Computed values

- C7H6FN3O4S2 (P1), biaxially strained by -1.2% in the (001) plane: optPBE-vdW theoretical direct band gap 3.541 eV
- Fr3RbAu4 (Pmmm): GGA-PBEsol theoretical direct band gap 0.550 eV
- post-aragonite SrCO3: GGA-PBEsol theoretical direct band gap 4.645 eV
- C4H10F4GeS2 (P2_1/c): r2SCAN+D3(BJ) theoretical direct band gap 5.061 eV
- NaScTi2O6 (R3), on the lattice of NaScPb2O6: HSE theoretical direct band gap 5.107 eV
- Ga8N2AsP3Sb2 (C2): LMBJ theoretical direct band gap 1.417 eV
- CsY2TlSe4 (P-6m2): HSE theoretical direct band gap 3.070 eV
- C10H14O4Pt (P-1): HISS theoretical direct band gap 4.163 eV
- SnBiSe3 (R-3), +0.8% biaxial strain in the (0001) plane: HSE06+D3 theoretical direct band gap 0.584 eV, total energy per atom referenced to zero strain 0.980 meV atom⁻¹, average in-plane normal stress (+ tensile, − compressive) 0.665 GPa
- AgCd2AlSe4 (Cm): HSEsol theoretical direct band gap 1.112 eV
- Rb2LaInTe4 (P2/m): HSE theoretical direct band gap 0.698 eV, hole conductivity effective mass (directional harmonic mean) 0.406 m0
- NaAlSe2 (I-42d), +0.8% strain applied along the [110] axis: HSE theoretical direct band gap 3.682 eV, hole conductivity effective mass (directional harmonic mean) 0.616 m0, total energy per atom referenced to zero strain 0.102 meV atom⁻¹, uniaxial normal stress (compression negative) 0.145 GPa